At the DFT-r2SCAN level, F on O's site next to Sb on Ge's site in rutile GeO2 in P42/mnm (charge 0, atom: Sb with 5 O at 2.02 to 2.16 Å and 1 F at 2.35 Å, part of the defect) shows a Bader charge of Sb (ground state) of 2.23 e.
According to DFT-r2SCAN, vacancy-mediated antimony diffusion in orthorhombic ZrSi₂ in Cmcm, no. 63 (on Si's site, paired with a vacancy of Si, axes c < a < b) has a Bader charge of Sb (in the lowest state) of -1.03 e, a magnetic moment of Sb (in the lowest state) of 0 μB, a relaxation volume (in the lowest state) of 4.7 Å³, a shortest Sb-Si distance (in the lowest state) of 2.58 Å and a shortest Sb-Zr distance (in the lowest state) of 2.77 Å.
According to DFT-r2SCAN, Sb migration by the interstitial mechanism in V2N in P-31m has a Bader charge of Sb (in the lowest state) of -1.03 e, a magnetic moment of Sb (in the lowest state) of 0 μB, a relaxation volume (in the lowest state) of 24.8 Å³ and a shortest Sb-V distance (in the lowest state) of 2.38 Å.